Calculated properties

Calculations on the band of the bend of OH bonded to Si (mixed with the Si-O stretch of OH bonded to Si; motion of the slab's own bonds; the higher in wavenumber of 2 such; 3 modes per cell) at the reacting site before the step O-SiMe3* + Si2Cl6 → O-Si(SiCl3)Cl2* + SiMe3Cl (earlier: SiMe3(NMe2) binds at O-H and loses NMe2 as HNMe2; SiCl3 = trichlorosilyl) on (101) surface of α-cristobalite SiO$_{2}$ with 4.9 Q³ silanols/nm² (cell area 1.6 nm²) with PBEsol (remark: not checked against measurements; rough, from few k-points) yield an in-plane infrared intensity I$_{x}$ + I$_{y}$ per cell of 270 km/mol. Calculations on the reaction O-H* + Al(iBu)3 → O-Al(iBu)2* + isobutane (first ligand exchange) on hydroxylated α-Al$_{2}$O$_{3}$(0001) slab carrying 15.3 bridging OH groups per square nanometre (1.37 nm² supercell) with transition-state theory on rev-vdW-DF2//r²SCAN+rVV10 (remark: r2SCAN+rVV10 missed its lab check on barriers) yield a log10 of the rate constant (s⁻¹) for reaction from the adsorbed state at 100 °C of 3.7, a log10 of the rate constant (s⁻¹) for reaction from the adsorbed state at 200 °C of 5.7, a log10 of the rate constant (s⁻¹) for reaction from the adsorbed state at 300 °C of 7.0 and a log10 of the rate constant (s⁻¹) for reaction from the adsorbed state at 400 °C of 7.9. Calculations on the reaction Zr-O + HBr → Zr-Br + H-O of one molecule with one Zr-O bond in non-crystalline Zr$_{2}$Al$_{2}$O$_{7}$ (one representative bond (d = 2.19 Å), attacked Zr with 7 O neighbours, leaving O with 1 Al and 3 Zr neighbours at 101°, 105°, 114° to the bond, pre-reaction complex) with r²SCAN+rVV10 (remark: a learned potential made the glass; other bonds change too) yield a distance between the attacked Zr and the leaving O of 2.16 Å, a d(Zr–Br) between the attacked atom and the Br from the molecule of 2.87 Å, a distance between the Br of the molecule and the transferred H of 1.48 Å and a distance between the leaving-group oxygen and the transferring hydrogen of 2.82 Å. With G0W0@ωB97X-D3(BJ)//ωB97X-D3(BJ), we obtain for gaseous Sb(OMe)3 (name: trimethoxoantimony) a binding energy of occupied level 1, counted from the highest, with levels of like energy grouped of 10.1 eV. Calculations on a Ga atom (with a share of the trapped electrons; neighbours O at 1.88, 1.91 and 2.00 Å; nearest metal Zn at 2.38 Å; 1.34 Å from the defect) at an O vacancy with one H 4.0 Å away (charge -1; as H on metal; the missing O was bonded to 2 Ga and 2 Zn; the metals nearest to the vacant site are Ga at 1.3 Å, Zn at 1.8 Å, Zn at 2.1 Å, Zn at 3.2 Å and Zn at 3.4 Å) in amorphous gallium zinc oxide with an atomic Ga:Zn ratio of 1:1 with r2SCAN (remark: such values missed their lab check; a learned potential made the glass; metals trap two of the electrons) yield a quadrupole interaction constant C_Q of the ⁷¹Ga nucleus of -26.0 MHz and an asymmetry parameter η of the electric field gradient tensor of 0.55. With LAK on r²SCAN geometries, we obtain for Ga-doped AlN (P63mc, 2.78% of Al sites substituted, 1.3×10²¹ cm⁻³) (regularly spaced neutral dopants, constrained to the pristine r2SCAN cell, no SO coupling) (remark: the same calculation in HSE06 missed its lab check) a theoretical doping-induced change in the separation of the host-like conduction and valence band edges of -0.084 eV. Calculations on B on Si's site next to a vacancy of Si in 4H-SiC (P63mc) (in its lowest form at each charge) with DD-r²SCAN (remark: the spin is unsure; the pair may not be bound; not checked against measurements) yield a double acceptor level (−/2−) above E$_{v}$ of 1.96 eV, a pressure coefficient of the (-1/-2) transition level relative to the valence band maximum of -4 meV/GPa and a pressure coefficient of E$_{C}$ − ε(-1/-2) of 7 meV/GPa. Calculations on Tc on Zr's site in monoclinic ZrO2 (P21/c) (net spin 1 μB at charge -2 and 2 μB at charge -3) with HSE06 (remark: the spin is unsure; a lower electronic state was found; one charge is never the lowest (negative U); one vibration describes it poorly; such barriers missed their lab check, and real ones can be far lower) yield a ΔE$_{b}$ for electron capture, q = -2 (classical, from potential energy curves along the configuration coordinate) of 0.81 eV. Calculations on Sc-O bond breaking by H$_{2}$O$_{2}$(aq), without O-O scission, in Sc$_{2}$O$_{3}$ modeled as a Sc(OH)$_{2}$(H$_{2}$O)-OSc(OH)$_{2}$(H$_{2}$O) cluster (3 additional explicit water molecules, 1 M etchant, pathway in which the metal first binds the incoming group) with ωB97M-V/SMD//B3LYP-D4 (remark: this method missed its lab check; includes the metal's uptake of water; the metal may hold too few waters; forms with a further bridge, which can be much lower, were left out) yield an electronic energy of the reactant complex relative to the isolated reactants of -159.8 kJ mol⁻¹, an electronic energy of transition state 1 (scandium–oxygen bond formation) referenced to the infinitely separated reactants of -147.8 kJ mol⁻¹, an electronic energy of the 1st intermediate (target bond intact, non-water ligand added to the metal) minus the sum of the electronic energies of the isolated reactants of -149.2 kJ mol⁻¹, a second-step (H transfer) transition-state electronic energy relative to the reactants at infinite separation of -148.1 kJ mol⁻¹, an electronic energy of the second reaction intermediate referenced to the free reactants (before bond cleavage, metal bearing a new non-water ligand) of -170.3 kJ mol⁻¹ and an E$_{elec}$(TS3, Sc–O cleavage) − ΣE_elec(isolated reactants) of -130.4 kJ mol⁻¹. Calculations on a hydroxyl's H at an O vacancy holding two H (charge +2) in In-Ga-Zn oxide (amorphous, 5:1:3 metal atomic ratio) with LAK on r²SCAN geometries (remark: such values missed their lab check, which had only other elements; a learned potential made the glass; some sites include a lasting rearrangement of the glass) yield a site-averaged ²H NMR quadrupolar coupling magnitude C_Q (6 sites) of 0.216 MHz, a lowest absolute value of C_Q(²H) across 6 sites of 0.139 MHz, an unsigned quadrupolar coupling C_Q of the ²H nucleus, greatest value among 6 sites of 0.275 MHz, a ²H C_Q magnitude std. dev. (1σ, 6 sites) of 0.046 MHz, a site-averaged ²H quadrupolar coupling magnitude abs(C_Q) over 3 sites with the host O bonded to 3 In of 0.203 MHz and a site-averaged ²H NMR quadrupolar coupling magnitude C_Q (3 sites whose oxygen is bonded to 1 indium and 2 zinc neighbours) of 0.229 MHz. Calculations on an O vacancy near the interface of amorphous HfO2 on amorphous Al2O3 (4.1 Å into the amorphous Al2O3 from interface 1, at a site bonded to 3 Al) with HISS (remark: one site in one model; a metastable level in HSE06; a nearby site is lower; a lower state of another sort isn't counted; not converged with the cell's size; a lower structure may be missing; the same calculation in HSE06 missed its lab check) yield a thermodynamic charge-state transition energy (+2/+1) measured from the valence band top of amorphous HfO$_{2}$ of 4.94 eV. With r²SCAN-D4/SMD//B3LYP-D4, we obtain for the oxidation of Ge(OH)$_{3}$–SiH$_{3}$ (SiGe model cluster) at the Ge–Si bond by CH3COOOH(aq) (3 additional explicit waters, etchant concentration 1 mol L⁻¹, via a stepwise oxidation mechanism, not the lowest route located) (remark: this method missed its lab check; ωB97M-V's barriers for Ge and SiGe are far above those from measured etch rates) a ΔG‡ at 25 °C (maximum rise in G from the reactants or any prior minimum) of 59.8 kJ mol⁻¹. With RPBE//rev-vdW-DF2, we obtain for the N$_{2}$ adsorbate on the Mo(110) slab with a pre-existing adlayer of 2.3 Cp rings/nm² (surface cell area 1.75 nm²) (remark: the same calculation in rev-vdW-DF2 missed its lab check on clean surfaces; the clean surface's cell may differ in width) an adsorption energy relative to that on the clean surface (positive = destabilized) of 0.18 eV. Calculations on an N vacancy (charge -1; 1.0 Å into the Al0.25Ga0.75N from the interface at the Ga face (0001) of GaN; nearest its centre are Ga at 1.8 Å, Ga at 1.8 Å and Ga at 1.8 Å) in a stack of pseudomorphic Al0.25Ga0.75N on GaN(0001) with PBEsol on HSE06 geometries (remark: atoms' shifts narrowly missed their lab check; one small model of the interface; the alloy is an ordered stand-in) yield a defect-induced ΔE$_{B}$(N 1s) (initial state, averaged over 4 atoms 3.3 Å from the defect center, higher of 2 distinct values there) of -0.49 eV. Calculations on the product complex for the gas-phase ligand-exchange reaction ZrHF$_{3}$ + SiH$_{4}$ → ZrH$_{2}$F$_{2}$ + SiH$_{3}$F (spin-zero state) with ωB97X-D3(BJ) yield a ΔS with respect to the free reactants at 298 K and 1 bar of -118.3 J/(mol K) and a net Hirshfeld charge on the first reactant moiety of -0.09 e. With ωB97M-V//ωB97X-D3(BJ), we obtain for the gas-phase ion-pair formation e⁻ + P(NEtMe)2(OH) → P(NEtMe)2⁺ + OH⁻ + e⁻ (remark: not checked against measurements) a thermochemical reaction threshold ΔE(0 K) of 7.77 eV. Calculations on the water-phase oxidation of Si-H in the SiGe model cluster SiH$_{2}$(GeH$_{3}$)-H by peroxyacetic acid with HF (explicit solvation +3 H2O, 1 M etchant, components pre-bound, alternative to the lowest path located, one-step oxidation) with PBE0-D3(BJ)/SMD//B3LYP-D4 (remark: this method missed its lab check) yield a ΔG‡ at 25 °C (maximum rise in G from the reactants or any prior minimum) of 114.1 kJ mol⁻¹. Calculations on a surface Ta atom (bonded to 5 N, and to O of the adsorbate; 0.5 Å below the adsorbate-free surface's top heavy atom) beside reacted SOCl2 (split into OS (on Ta) and 2 × Cl (on Ta)) on distorted form of the adsorbate-free c-TaN(100) surface (0.65 nm⁻² coverage) with r²SCAN ΔSCF on r²SCAN+rVV10 geometries (remark: its lab check passed, but had no case like this; the thin slab distorts; the surface is metastable, as it has a lower form; the slab is probably too thin, so it may be 0.4 eV off; other products may be lower) yield a Ta 4f7/2 binding energy shift relative to the substrate peak of 0.10 eV, an initial-state contribution to the Ta 4f7/2 core-level shift relative to the substrate peak of -0.04 eV and a Ta 4f7/2 final-state shift vs. the substrate line of 0.14 eV. Calculations on a Si vacancy near the interface of HfO2/SiO2 on Si(001) (4.4 Å into the Si from interface 1, the upper (001) face of Si against SiO2, at a site bonded to 4 Si, Fermi level at the VBM of Si, against Si) with r2SCAN (remark: one site in one model; a nearby site is lower; a lower state of another sort isn't counted; a broken-symmetry spin state; not checked against measurements) yield a defect formation energy E$_{f}$ for q = 0 of 4.06 eV. With LC-ωPBE-D3(BJ)/SMD//B3LYP-D4, we obtain for the aqueous cleavage of the Ti-N bond of Ti(OH)3-NHTi(OH)3 (a cluster model of the oxidised surface of a nitride of Ti) by acid hydrolysis with H3O⁺ (3 further explicit waters, etchant at 1 mol/L, hydrolysis) (remark: this method missed its lab check; includes the metal's uptake of water; the metal may hold too few waters; forms with a further bridge, which can be much lower, were left out) a complexation free energy at 25 °C (reactant complex minus separated reactants) of -39.8 kJ mol⁻¹ and a G$_{rel}$ of the product complex (25 °C, reference: infinitely separated reactants) of -100.2 kJ mol⁻¹. With RPBE on r²SCAN geometries, we obtain for an Y atom occupying an W site in amorphous W$_{50}$Si$_{20}$N$_{30}$ (averaged over sites) (remark: not checked against measurements; a learned potential made the glass; the glass settled further at some sites; some hops differ from the host atom's; sites were chosen for an easy hop of the host's atom) a solute–vacancy binding energy for an adjacent W vacancy (positive = attraction) of 1.37 eV. Calculations on the boron interstitial in wurtzite BeO (P6$_{3}$mc) (q = +3, without phonon-carrier scattering, orientational average) with r²SCAN + T-matrix and Boltzmann transport (remark: this method missed its lab check on dopants that give free carriers; the defect's scattering is probably a little low) yield a defect concentration at which κ$_{latt}$(300 K) is 10% below its defect-free value of 5e+18 cm⁻³ and a defect concentration at which κ$_{latt}$(300 K) is 50% below its defect-free value of 6e+19 cm⁻³. Calculations on interstitial H in the near-interface region of the Al$_{2}$O$_{3}$/Al$_{0.25}$Ga$_{0.75}$N(0001) system (5.0 Å into the Al0.25Ga0.75N from interface 2, the N face, (000-1), of Al0.25Ga0.75N against Al2O3, bonded to 1 N at charge +1, bonded to 1 Al + 2 Ga at charge -1) with HISS (remark: one site in one model; shallow levels aren't counted) yield a preferred charge state in the p-type limit (Fermi level at the Al$_{0.25}$Ga$_{0.75}$N VBM) of 1 e and a stable defect charge state at E$_{F}$ = E$_{C}$ of Al$_{0.25}$Ga$_{0.75}$N of -1 e. Calculations on a free-standing [001] nanowire (d = 0.49 nm) of AlCu$_{3}$ (Pmmn) (7-atom periodic unit of composition Al$_{2}$Cu$_{5}$, a shorter than b) with PBEsol on rescaled r²SCAN geometries (remark: partly reconstructed from the ideal cut; run without spin, though it may be magnetic) yield a Fermi-level DOS per atom of 0.866 states/(eV atom).